Simulation summary

Formula	System	Functional	Remark	Result
Al(CH3)3F on Al-terminated RuAl(100)	-	rev-vdW-DF2	-	shortest adsorbate-surface Al-Al bond length 2.63 Å; shortest Al–Ru bond length between adsorbate and surface 2.67 Å; shortest C–Al bond length between adsorbate and surface 2.16 Å; shortest F–Al bond length between adsorbate and surface 1.82 Å; max. Al-C bond length (adsorbate) 2.32 Å; d(Al–F) in the adsorbate 1.97 Å
Al(Me-amd)(CH3) adsorption on the Al/Sc-terminated (111) surface of Al3Sc	Me-amd: N,N'-dimethylacetamidinate	rev-vdW-DF2	-	shortest adsorbate-surface Al-Al bond length 2.71 Å; shortest Al–Sc bond length between adsorbate and surface 3.01 Å; shortest N–Sc bond length between adsorbate and surface 2.44 Å; max. Al-C bond length (adsorbate) 2.42 Å; d(Al–N) in the adsorbate 1.99 Å; max. C-N bond length (adsorbate) 1.47 Å
AlH(CH3)2Cl on Al-terminated γ-TiAl(110)	-	rev-vdW-DF2	a bond is so stretched that an adsorbate may be little more than its pieces; some starts fell apart, so it may be short-lived	shortest adsorbate-surface Al-Al bond length 2.76 Å; shortest Al–Ti bond length between adsorbate and surface 2.79 Å; shortest C–Al bond length between adsorbate and surface 2.20 Å; shortest H–Ti bond length between adsorbate and surface 1.86 Å; max. Al-C bond length (adsorbate) 2.19 Å; d(Al–Cl) in the adsorbate 2.20 Å
adsorbed AlI3 on Al-terminated θ-CuAl2(001)	-	rev-vdW-DF2	some starts fell apart, so it may be short-lived	shortest adsorbate-surface Al-Al bond length 2.54 Å; shortest I–Al bond length between adsorbate and surface 2.80 Å; max. Al-I bond length (adsorbate) 2.74 Å
Al(N(CH3)2)2Cp adsorbed on Al-terminated Al3Ta(110)	-	rev-vdW-DF2	-	shortest adsorbate-surface Al-Al bond length 2.72 Å; shortest Al–Ta bond length between adsorbate and surface 2.84 Å; shortest N–Al bond length between adsorbate and surface 2.04 Å; d(Al–N) in the adsorbate 2.00 Å; max. C-N bond length (adsorbate) 1.48 Å; d(Al–C) in the adsorbate 2.17 Å